tetragonal TlRbNiF4 in No. 107 | LDA+U (remark: doubtful) | electron band mass 1.96 m_0
rhombohedral barium metatitanate in No. 160, +2.4% biaxial strain parallel to (0001), zero out-of-plane strain | GGA-PBE | electron band mass 2.35 m_0 [measured: BaTiO3 (P4mm): electron mass 6.5 m_e (n-type)]
OsSb2 in Pnnm, -2% uniaxial strain along [100] | GGA-PBEsol | electron band mass 0.76 m_0
monoclinic SnGe2Si3N8 in No. 6, +3.6% biaxial strain parallel to (001), zero out-of-plane strain | GGA-PBE | electron band mass 0.31 m_0